Calculated properties

1. AlMo5W3 (No. 44): r2SCAN density 12.48 g/cm³, mean distance to the nearest neighbour 2.697 Å, lattice constant a 3.145 Å, lattice constant b 9.467 Å, lattice constant c 9.460 Å, mean distance from the Al site to its 8 nearest neighbours 2.758 Å
2. NbRh4Al5 (P4/mmm): r2SCAN density of states within about 0.2 eV of the Fermi level 0.296 states/eV per atom
3. Cu2SnTe3 (Imm2), +1.5% biaxial strain in the (010) plane: PBEsol density of states within about 0.2 eV of the Fermi level 0.161 states/eV per atom, energy relative to the unstrained cell 3.725 meV/atom, mean in-plane stress, positive in tension 1.392 GPa
4. MgScAg2 (P4/mmm): PBEsol density of states within about 0.2 eV of the Fermi level 0.583 states/eV per atom, mean Fermi velocity 5.681 10⁵ m/s, shear modulus (Hill average) 30.53 GPa, Young's modulus (Hill average) 81.03 GPa, elastic constant C11 94.82 GPa, elastic constant C12 67.79 GPa
5. ZrS2 (Pmmn): r2SCAN volume 18.7 Å³ per atom
6. NiCu6Al (No. 123): r2SCAN elastic constant C33 205.8 GPa, elastic constant C44 100.1 GPa, Poisson's ratio (Hill average) 0.332, longitudinal speed of sound in a polycrystal 5.440 km/s, transverse speed of sound in a polycrystal 2.725 km/s, elastic Debye temperature 402.4 K
7. InB2Sb3 (No. 44): PET-OMat-S (machine-learned potential) lowest optical phonon at the zone centre (negative if imaginary) 55.10 cm⁻¹
8. BaAgPS4 (No. 82): MGGAC onset of strong absorption (10 per μm) 3.938 eV, reflectance at 589 nm 13.02 %, refractive index at 589 nm 2.129, extinction coefficient at 589 nm 0.000, refractive index at 193 nm 1.974, extinction coefficient at 193 nm 1.090